DFT-r2SCAN predicts that antimony incorporated on the bismuth sublattice (SbBi) in Zr4Bi3 (I-43d) (1 in 12) has an energy of substitution of -0.87 eV.
DFT-HSE06 gives a neutral vacant rhodium site (VRh) (4-fold site) in ScRh6As4 (P-6m2) (33-atom cell, from the pure elements) (remark: doubtful: it includes the strain energy of another functional's geometry) an energy of formation of 1.28 eV.
r2SCAN+D3(BJ) gives silicon incorporated on the tin sublattice (SiSn) (site 5 of 5) in ordered Sn0.3125Ge0.6875 (Pm) (1 in 10) an energy of substitution of -0.14 eV.
rSCAN predicts that Hf substituting for Ti in Ti2SiAs3 (P-4m2) (1 in 8) has an average DOS within approximately ±0.4 eV of the Fermi level of 0.313 states/eV per atom.
PET-OMAD-S (machine-learned potential) gives neutral antisite rhodium on the gallium sublattice (RhGa) in RhZn2Ga (P63/mmc) (32-atom cell, from the pure elements) an energy of formation of -0.11 eV.
rev-vdW-DF2 predicts that lead incorporated on the thallium sublattice (PbTl) (6-fold site) in Nb2Tl5S4Br9 (C2/m) (1 in 10) (remark: doubtful: it includes the strain energy of another functional's geometry) has an energy of substitution of 1.03 eV.
DFT-r2SCAN gives the (110) surface of SrCa5Mg4 (P4/mmm) (8.4 Å film) an E_surf of 0.56 J m-2.
DFT-r2SCAN gives carbon incorporated on the boron sublattice (CB) in Zr2B (R-3m) (1 in 8) an average DOS within approximately ±0.4 eV of the Fermi level of 0.626 states/eV per atom.
DFT-PBEsol predicts that Hf2Ta3Nb2C7 (R-3m) has an enthalpy of formation of -0.78 eV/atom.
WC gives TiMnSb (P4/nmm) a B0 of 126 GPa.
HISS gives the (010) facet of SrHOBr (C2/m) (8.5 Å film) a computed direct band gap of 6.125 eV.
mTASK predicts that the (11-20) surface of FrK2H3 (P-3m1) (4.1 Å film) (remark: doubtful) has a computed energy gap of 3.85 eV.
optB88-vdW predicts that Cs2Li2ZrSe4 (C222) has a computed widest DOS gap near the Fermi level EF of 2.521 eV and a computed HOMO-LUMO gap of 2.521 eV.
DFT-PBEsol gives MgCuAgZn6 (Cm) a density of 7.547 g cm⁻³, an average nearest-neighbor distance of 2.653 Å, an a-axis lattice constant of 8.652 Å, a b-axis lattice constant of 3.762 Å, a unit cell dimension c of 8.357 Å and a conventional unit-cell parameter β of 108.0 deg.
DFT-r2SCAN gives TaNbW2Mo4 (P2/m) an average DOS within approximately ±0.4 eV of the Fermi level of 0.443 states/eV per atom, a Voigt–Reuss–Hill shear modulus of 117.1 GPa, a Young's modulus (Voigt–Reuss–Hill average) of 305.9 GPa, a Poisson's ratio from the Hill-averaged bulk and shear moduli of 0.306, a polycrystalline P-wave velocity of 5.650 km s⁻¹ and a polycrystalline transverse sound velocity of 2.986 km s⁻¹.
DFT-HSE06 predicts that the (100) facet of Co2PtSi2 (P4/mbm) (6.6 Å film) has a computed energy gap of 0.00 eV.